{"compound": "a free-standing (100) film of 2 cation layers cut from polar orthorhombic (Pca21) ZrO2", "system": "polar axis c, with 2 H2O taken up on each face per 26 Å² cell", "method": "r2SCAN+rVV10", "remark": "the same calculation in HSE06 missed its lab check; sensitive to the arrangement of H; the k-mesh can miss a band edge", "ionisation energy (from the bulk band edge, mean of both faces) [eV]": 6.14}
{"compound": "unsupported 6-cation-layer (010) slab cleaved from ferroelectric o-HfO2 (Pca21)", "system": "polar axis c, with 1 × (O replaced by 2 Cl) on each face per 26 Å² cell", "method": "r2SCAN+rVV10", "remark": "not checked against measurements; the k-mesh can miss a band edge", "ionisation energy (mean of both faces) [eV]": 7.67, "electron affinity (mean of both faces) [eV]": 4.11, "computed band gap (counting any surface states) [eV]": 3.57}
{"compound": "a free-standing (010) film of 6 cation layers cut from polar orthorhombic (Pca21) Hf0.5Zr0.5O2", "system": "polar axis c, Hf and Zr in alternate planes, with 1 × (3 O replaced by 2 N) on each face per 27 Å² cell", "method": "r2SCAN+rVV10", "remark": "the same calculation in HSE06 missed its lab check; the k-mesh can miss a band edge", "ionisation energy (from the bulk band edge, face with the higher vacuum level) [eV]": 7.42, "ionisation energy (from the bulk band edge, face with the lower vacuum level) [eV]": 6.04}